With r2SCAN+rVV10, we obtain for the reaction C6H9* + H2O → BuCCH + OH* at a full inhibitor layer of 1-hexyne (bound by BuCCH → C6H9* + ½ H2; 6.3 per nm²) on clean Ru(0001) (1.57 nm² supercell) a H–C separation at the saddle point for the bond that forms of 1.38 Å, a dTS(O–H) of the bond cleaved in the reaction of 1.22 Å, a smallest of the 5 scissile carbon–ruthenium bond distances at the transition state of 2.03 Å, a longest of the 5 scissile C–Ru bond lengths in the TS geometry of 2.19 Å, a lower bound on the imaginary frequency of the transition state of 1575 cm^-1 and a ΔZPE‡ relative to the separated reactants of -0.15 eV.
With optB88-vdW//r2SCAN+rVV10, we obtain for the reaction [C6H6N]* + AlCl3 → Cl* + [C6H6N]AlCl2 at a full inhibitor layer of aniline (bound by aniline → C6H6N* + ½ H2; 5.4 per nm²), less one molecule per cell, on clean Cu(111) (1.48 nm² supercell) (remark: not checked against measurements) an energy of the separated products relative to the separated reactants of -0.25 eV.
With transition-state theory on rev-vdW-DF2//r2SCAN+rVV10, we obtain for the reaction C6H15OSi* + H2O → C6H16OSi + OH* at a full inhibitor layer of butyl(dimethylamino)dimethylsilane (bound by SiMe2(nBu)(NMe2) + H* → SiC6H15* + C2H7N; 2.5 per nm²) on amorphous HfO2 surface with an OH density of 6.7 nm⁻² (at a gas pressure of 10 Pa, in a 1.19 nm² simulation cell) (remark: r2SCAN+rVV10 missed its lab check on layers' densities and losses; crowded by its periodic images; one patch of a glass that a learned potential made) an Arrhenius parameter Ea for the rate constant from the adsorbed state at 250 °C of 0.54 eV, a common logarithm of the forward reaction rate coefficient (per second, from the adsorbed state) at 250 °C of 7.9 and a decadic logarithm of the reaction probability per incident molecule at 250 °C of -1.9.
Calculations on the reaction O-[C3H9Si]* + CoCp(CO)2 → O-Co(CO)2* + [C3H9Si]C5H5 (CoCp(CO)2 = dicarbonyl(cyclopentadienyl)cobalt) at a full inhibitor layer of (dimethylamino)trimethylsilane (bound by SiMe3(NMe2) + H* → SiC3H9* + C2H7N; 2.8 per nm²), less one molecule per cell, on amorphous SiO2 surface with an OH density of 4.1 nm⁻² (1.45 nm² supercell) with rev-vdW-DF2//r2SCAN+rVV10 (remark: not checked against measurements; from a constrained structure, not a true saddle; one patch of a glass that a learned potential made; the slab has a lower form) yield an ETS relative to the separated reactants of 3.61 eV and a ΔE‡ (from the adsorbed state) of 4.20 eV.
With transition-state theory on optB88-vdW//r2SCAN+rVV10, we obtain for the reaction MoO2Cl2 → MoO2Cl2* (between the inhibitors) at a full inhibitor layer of butanethiol (bound by BuSH → C4H9S* + ½ H2; 6.1 per nm²), less one molecule per cell, on clean W(110) (at a gas pressure of 10 Pa, in a 1.48 nm² simulation cell) (remark: not checked against measurements; from a constrained structure, not a true saddle; the inhibitors move aside, over an unknown barrier; the reference layer relaxed to a lower form; the top may be a constrained point on the way into the layer; with estimated vibrations) a log10(k_rev/s⁻¹) at 400 °C of -11.4 and a decadic logarithm of the reaction probability per incident molecule at 400 °C of -0.2.
With transition-state theory on HSE06-D3(BJ)//r2SCAN+rVV10, we obtain for the reaction Ru(EtCp)* + H2 → RuH* + EtCpH on amorphous WO3 with 4.1 OH per nm² (a model of tungsten's native oxide), carrying the product of O-H* + Ru(EtCp)(dmpd) → O-Ru(EtCp)* + Hdmpd (at a gas pressure of 10 Pa, in a 1.46 nm² simulation cell) (remark: not checked against measurements; a lower path may exist; a structure isn't fully relaxed; one patch of a glass that a learned potential made; the precursor's own reaction is doubtful; the product can fall back, so it assumes a further step that takes 1 s; with estimated vibrations) a log10 of the site-normalized net reaction rate in s⁻¹ at 150 °C, with competing channels neglected of -13.2, a log10 of the site-normalized net reaction rate in s⁻¹ at 250 °C, with competing channels neglected of -12.8, a log10 of the site-normalized net reaction rate in s⁻¹ at 350 °C, with competing channels neglected of -12.6 and a log10 of the site-normalized net reaction rate in s⁻¹ at 450 °C, with competing channels neglected of -12.5.
Calculations on tricarbonyl(trimethylenemethane)ruthenium adsorbed on a full inhibitor layer of butylsilane (bound by SiH3(nBu) → SiC4H11* + ½ H2; 5.6 per nm²) on clean TiN (100) facet (at a gas pressure of 10 Pa, in a 1.78 nm² simulation cell) with transition-state theory on optB88-vdW//r2SCAN+rVV10 (remark: not checked against measurements; its electronic state is in doubt; with estimated vibrations) yield a log10 of the equilibrium fractional coverage by the intact molecule at 250 °C, ignoring reactions of -10.4.
With transition-state theory on ωB97M-V//r2SCAN+rVV10, we obtain for the reaction C8H18O3P* + H* → C8H18 + HO3P* at a full inhibitor layer of octylphosphonic acid (bound by OctPO3H2 + NH2* → PC8H18O3* + NH3; 4.3 per nm²) on amorphous Si3N4 with 4.3 NH2 and 4.3 NH per nm² (1.16 nm² cell) (remark: r2SCAN+rVV10 missed its lab check on layers' densities and losses; its edge-sharing tetrahedra may be unusually reactive; one patch of a glass that a learned potential made; the slab has a lower form) an Arrhenius activation energy for the forward reaction (250 °C) of 2.88 eV and a log10 of the forward rate constant in s⁻¹ at 250 °C of -14.1.
With optB88-vdW//r2SCAN+rVV10, we obtain for the reaction C3H4F3S* → C3H3F3 + SH* at a full inhibitor layer of CF3C2H4SH (bound by CF3C2H4SH → C3H4SF3* + ½ H2; 5.9 per nm²) on clean Mo(110) (1.54 nm² supercell) (remark: r2SCAN+rVV10 missed its lab check on layers' densities and losses; from a constrained structure, not a true saddle; the products lie above the transition state; the saddle may be that of another motion) an activation barrier of 1.30 eV.
With r2SCAN+rVV10, we obtain for the reaction O-H* + Ru(acac)2(CO)2 → O-Ru(acac)(CO)2* + Hacac (Ru(acac)2(CO)2 = bis(acetylacetonato)dicarbonylruthenium) on amorphous Al2O3 surface with an OH density of 7.2 nm⁻² (2.22 nm² supercell) (remark: this method missed its lab check on barriers; one patch of a glass that a learned potential made; the slab has a lower form) a ΔE‡ (from the adsorbed state) of 1.73 eV and an ETS relative to the separated reactants of 0.25 eV.